Simulation summary

| crystal | symmetry | case | theory | defect formation energy [eV] |
|---|---|---|---|---|
| WPtAl | I-4m2 | neutral aluminum vacancy (next to 4 Al, 4 Pt and 4 W), supercell size: 24 atoms, reference: pure elements | r2SCAN | 2.6 |
| α-UO3 | P-3m1 | neutral He interstitial, 36-atom cell, O-rich | PBEsol | 0.8 |